{"formula": "C₂SiTi", "sg": "P3m1", "case": "at 9 GPa", "xc": "DFT-PBEsol", "remark": "without LO-TO splitting", "highest Γ-point phonon frequency [cm^-1]": 773}
{"formula": "TiNbSi2As2", "sg": "P4mm", "xc": "DFT-PBEsol", "density of states N(E) averaged over approximately EF ± 0.2 eV [states/eV per atom]": 0.304, "modulus of rigidity (Hill average) [GPa]": 111.7, "E_Hill [GPa]": 269.2, "C11 [GPa]": 279.4, "C12 [GPa]": 94.15, "C13 [GPa]": 77.38}
{"formula": "PoS₃Sr₄", "sg": "Pm-3m", "xc": "DFT-PBEsol", "electron band mass [mₑ]": 0.37}
{"formula": "BiMg₂S", "sg": "R-3m", "xc": "DFT-r2SCAN", "lowest optical-branch frequency at the BZ center (negative for an imaginary mode) [cm^-1]": 92.47}
{"formula": "BaBiO3", "sg": "R3", "xc": "DFT-PBEsol", "lowest optical-branch frequency at the BZ center (negative for an imaginary mode) [cm^-1]": 89.64, "mean clamped-ion dielectric constant": 5.313, "long-wavelength index of refraction (isotropic average)": 2.305, "birefringence (ne − no)": -0.307, "expt.": "BaBiO3 (C2/m): electronic permittivity = 5.7"}
{"formula": "AlGa₂N₄Sc", "sg": "Cmmm", "xc": "PET-MAD-S 1.6 (machine-learned potential)", "lowest optical-branch frequency at the BZ center (negative for an imaginary mode) [cm^-1]": 146.0}
{"formula": "PdSb₃Zr₂", "sg": "P-4m2", "xc": "DFT-r2SCAN", "lowest optical-branch frequency at the BZ center (negative for an imaginary mode) [cm^-1]": 60.67}
{"formula": "ErNbSi", "sg": "P4/nmm", "xc": "DFT-PBEsol", "enthalpy of formation [eV atom⁻¹]": -0.60}